According to r²SCAN+D3(BJ), ZrGe3S2Se6 [P1] (remark: doubtful: it includes the strain energy of another functional's geometry) has a mixing energy relative to Zr2SSe3 and Ge2SSe3 in the P-1 structure of 65.66 meV per atom.